DFT results

Al-for-Ir substitution at the coincidence-site-lattice interface of IrAl(110) with O-terminated α-quartz SiO2(0001), 1.27 nm² per antisite atom, 10:6 surface unit cells, rotation angle 0°, misfit strains of 1.4% and -0.6% taken up by SiO2; DFT (r2SCAN) (remark: not checked against measurements; an idealized interface, with no sites tried inside the SiO2; the partner has distorted; the host has moments that may be an artifact; the conductor would break within itself first; the fracture surfaces are metastable; the bare oxygen-rich face may have a lower form); free-surface segregation energy of an antisite atom from a substitutional site in bulk IrAl to the IrAl fracture surface (negative if bound): -4.45 eV
W substituting for Ir at the Σ3 (111)[1-10] symmetric tilt grain boundary in CsCl-type IrAl, one solute atom per 0.62 nm²; DFT (r2SCAN) (remark: not checked against measurements; the fracture surfaces are metastable); free-surface segregation energy ΔE_seg^FS in IrAl, relative to the solute on a substitutional bulk site, for the most stable site on either fracture surface (negative = segregation favored): -0.69 eV